Calculated properties

rev-vdW-DF2 run on Ru(101̄5) with adsorbed CH₂C(C)CH₂ (remark: this method missed its lab check) finished: formation energy (against CH4(g) and H2(g)) = 2.10 eV
r2SCAN+rVV10 run on silanol-terminated SiO₂(101) in the α-cristobalite structure, α_OH = 4.9 OH/nm² (single silanols only), reaction O-Mo(NtBu)2(NMe2)* + O → O-Mo(NtBu)2(NMeCH2)* + OH (hydrogen abstraction by a radical; following O-H* + Mo(NtBu)2(NMe2)2 → O-Mo(NtBu)2(NMe2)* + HNMe2; the grafted Mo is bonded to one O of the surface), 1.63 nm² cell finished: zero-point correction to the reaction energy (from the separated reactants to the separated products) = -0.10 eV
DFT (PBEsol) run on hydrogen-terminated silicon (111) with one hydrogen atom on every surface atom, band of the symmetric Mo-O stretch of O bonded to Mo (one mode per cell) at the reacting site after the step Si-H* + MoO2Cl2 → Si-MoO2Cl* + HCl, 1.2 nm² cell (remark: not checked against measurements; the product may have lower forms) finished: infrared intensity (per cell, field normal to the surface) = 15 km/mol
r2SCAN ΔSCF on r2SCAN+rVV10 geometries run on Si₀.₅Ge₀.₅(100)-2×1 with 1 ML of H (one on every dimer atom), C atom (in C3H7O; bonded to 3 H and C; one of 2 alike) of reacted acetone (turned into C3H7O (with H from the slab, on Si)), coverage 0.82 per nm² (remark: one random arrangement of the alloy; other products may be lower) finished: core-level C 1s binding energy (from the vacuum level of the adsorbate-free surface, calibrated to one measured line) = 289.37 eV
DD-PBE0 run on N_O defect in melt-quenched amorphous InGaZnO₄ (quench rate: 3 K/ps), at an O site originally bonded to Zn at 1.98 Å, In at 2.15 Å, In at 2.17 Å, In at 2.19 Å, Fermi level at the conduction band minimum, against ½N2 and ½O2 (remark: a learned potential made the glass; not checked against measurements, and a related check on crystals missed; a single hole may be bound too weakly; one site in one model) finished: formation energy (charge 0) = 5.22 eV
B2GP-PLYP-D3(BJ)//ωB97X-D3(BJ) run on gaseous PHF, name: fluorohydridophosphorus (remark: not checked against measurements) finished: vertical ionization energy = 9.49 eV, adiabatic ionization energy = 9.36 eV, vertical electron affinity = 0.79 eV, adiabatic electron affinity = 0.92 eV, anion vertical detachment energy = 1.03 eV
LC-ωPBE-D3(BJ)/SMD//B3LYP-D4 run on the aqueous cleavage of the Si-O bond of Si(OPO(OH)2)(OSiH3)2-OSiH3 (a cluster model of SiO2) by HF, 3 further explicit waters, etchant at 1 mol/L, associative path (remark: this method missed its lab check) finished: Gibbs energy of the product complex relative to the separated reactants (25 °C) = -10.5 kJ/mol
HISS run on self-trapped holes (a peroxide at charge +2) in amorphous In-Ga-Zn oxide (In:Ga:Zn = 1:1:2), on atoms within a few Å of an O site at the top of the valence band, originally bonded to Ga at 1.84 Å, Zn at 1.91 Å, Zn at 1.97 Å (remark: a learned potential made the glass; not checked against measurements, and a related check on crystals missed; a single hole may be bound too weakly; one site in one model) finished: transition level below conduction band (+2/+1) = 1.70 eV, transition level below conduction band (+1/0) = 2.71 eV, transition level above valence band (+2/+1) = 1.63 eV, transition level above valence band (+1/0) = 0.62 eV
PBEsol on r2SCAN geometries run on Cu substituted at the Ti position in non-crystalline Ti₃₈B₂₅N₃₇, mean over sites (remark: not checked against measurements; a learned potential made the glass; sites were chosen for an easy hop of the host's atom) finished: binding energy to a neighbouring Ti vacancy (positive if they attract) = -0.09 eV, barrier to hop into a neighbouring Ti vacancy = 0.38 eV, activation energy of the vacancy hop relative to Ti's own (barrier difference less binding) = -0.60 eV
HSE06 on r2SCAN geometries run on amorphous indium gallium zinc oxide with an atomic ratio of In:Ga:Zn = 5:1:3, O atom (bonded to 1 In and 2 Ga; 3.06 Å from the defect) at an O vacancy (charge +2; the missing O was bonded to 2 In, 1 Ga and 1 Zn; nearest metals In at 2.3 Å, In at 2.3 Å, Zn at 2.5 Å, Ga at 2.9 Å and In at 3.3 Å) (remark: such values missed their lab check; a learned potential made the glass; the structure isn't a minimum in HSE06; includes a lasting rearrangement of the glass) finished: quadrupole coupling C_Q of ¹⁷O = 5.30 MHz
transition-state theory on HSE06-D3(BJ)//r2SCAN+rVV10 run on amorphous HfO2 with 6.7 OH per nm², reaction O-H* + HfCp(OMe)3 → O-Hf(C5H5)(OMe)2* + MeOH (HfCp(OMe)3 = (cyclopentadienyl)trimethoxohafnium), 1.19 nm² cell, gas at 10 Pa (remark: r2SCAN+rVV10 missed its lab check on sticking probabilities; includes a surface proton's move; one patch of a glass that a learned potential made) finished: log10 of the net rate per site in s⁻¹, ignoring competing reactions (150 °C) = 3.8, log10 of the net rate per site in s⁻¹, ignoring competing reactions (250 °C) = 4.1, log10 of the net rate per site in s⁻¹, ignoring competing reactions (350 °C) = 4.1, log10 of the net rate per site in s⁻¹, ignoring competing reactions (450 °C) = 4.0
r2SCAN+rVV10 run on perovskite LaAlO3, (001) film at +3% biaxial strain, space group Imma, pseudocubic axes a ≤ b (remark: not checked against measurements) finished: lattice constant a = 3.894 Å, lattice constant b = 3.894 Å, lattice constant c = 3.696 Å, volume per formula unit = 56.05 Å³, mean bond angle at the anions that join octahedra = 168.2 degrees
DD-PBE0 on HSE06 geometries run on wurtzite AlN (space group P63mc), Ge on N's site, charge 0, spin 1/2, about C1 symmetry, nucleus: N with 4 Al at 1.87 to 1.89 Å, 3.13 Å from the atom with the most spin, mean of 2 alike finished: isotropic ¹⁴N hyperfine coupling a = 5.34 MHz, axial ¹⁴N hyperfine coupling b (A∥ = a + 2b) = 1.51 MHz, quadrupole coupling eQVzz/h of ¹⁴N = -0.57 MHz, net spin on the atom (in its Voronoi cell) = 0.029 electrons
r2SCAN + SOC run on hexagonal Ga1 Mg2 (space group P6̄2c), r2SCAN structure finished: ballistic conductance per area (across the (0001) plane) = 0.429 ×10¹⁵ S/m², ballistic conductance per area (across the (10-10) plane) = 0.304 ×10¹⁵ S/m², ballistic conductance per area (across the (11-20) plane) = 0.302 ×10¹⁵ S/m², ballistic conductance per area (across the (10-11) plane) = 0.393 ×10¹⁵ S/m²
rev-vdW-DF2 run on COOH adsorbed on Cl-precovered Mo(110) with 5.3 Cl atoms per nm², 1.12 nm² cell (remark: this method missed its lab check on clean surfaces) finished: formation energy (against H2O(g), CH4(g) and H2(g)) = 0.96 eV, change in adsorption energy from the clean surface (positive if weaker) = 0.41 eV
ωB97X-D3(BJ) run on gaseous AsFBr2⁻, doublet, anion of: dibromofluoroarsine finished: As-F distance = 1.752 Å, As-Br distance (center to ligand) = 2.597 Å, Br-As-Br angle = 178 degrees, Br-As-F angle = 89 degrees